Simulation summary

## TaTl₃Se₃S [R3m]
r²SCAN+rVV10 results
S 3p orbital occupancy per atom: 4.5
normalized first moment of the occupied S 3p projected density of states about the VBM: -2.07 eV

## CeH₂P₂O₆ [P3̄m1]
r²SCAN+rVV10 results
Ce 5d orbital occupancy per atom: 1.4
normalized first moment of the occupied Ce 5d projected density of states about the VBM: -3.52 eV
Ce 4f orbital occupancy per atom: 0.8
normalized first moment of the occupied Ce 4f projected density of states about the VBM: -1.92 eV
H 1s orbital occupancy per atom: 1.0
normalized first moment of the occupied H 1s projected density of states about the VBM: -3.69 eV